DFT results

According to DFT (r2SCAN), the Al_Cu + N_i defect complex in Cu in Fm-3m, No. 225 (108-site cell, d_pair = 1.85 Å, 4 host neighbors in common, CN(N–Cu) = 5) (remark: not checked against measurements) has a binding energy (positive if they attract) of 0.380 eV.